Computed values

perovskite-type rubidium niobate in Amm2 (under biaxial strain of -3% in the (001) plane) was studied in PBEsol, where its calculated smallest direct gap equals 2.942 eV. Within HSE06@PBE, gallium nitride (under biaxial strain of +3% in the (112̄0) plane) is found to have a calculated smallest direct gap of 2.354 eV. When unstrained GaN (2H, P63mc) is measured, the band gap is 3.39 eV (300 K). Within HSEsol, hafnium tetrachloride in P2/c is found to have a calculated smallest direct gap of 5.161 eV. HgCd₄S₅ in P3m1 (uniaxial strain ε = +1.6% along [0001]) was studied in PBE, where its calculated smallest direct gap equals 0.525 eV. Ge₂SbAsTe₅ in P3m1 was studied in revPBE, where its calculated smallest direct gap equals 0.240 eV. yttrium chloride in P6₃/m (uniaxial strain ε = -2.4% along [0001]) was studied in HSE06@PBE, where its calculated smallest direct gap equals 5.314 eV. Ta₃NaO₈ in Pmmn was studied in r²SCAN, where its calculated smallest direct gap equals 3.655 eV. Within MS2, Ga2Ge2O7 in Fd-3m is found to have a calculated smallest direct gap of 0.899 eV. Within GW (G₀W₀@LDA), hexagonal diamond Si in P63/mmc (-1.5% biaxial strain in the (0001) plane) is found to have a calculated smallest direct gap of 1.883 eV. Measurements on unstrained Si (Fd-3m) find a smallest direct gap of 3.4 eV (298 K, at Γ). Within PBE0@PBE, CuAu-ordered Ga₂AsP is found to have a calculated smallest direct gap of 2.263 eV. Experiment gives GaP0.5As0.5 (alloy, F-43m) a smallest direct gap of 2.04 eV (polycrystal, 1e+17 carriers per cm³, 300 K, electroreflectance). Within HSEsol, Ag₂BaSe₂ in P3̄m1 is found to have a calculated smallest direct gap of 1.468 eV. SnSi7C8 in Pm (+1.5% biaxial strain in the (001) plane) was studied in HSE06@PBE, where its calculated smallest direct gap equals 2.616 eV.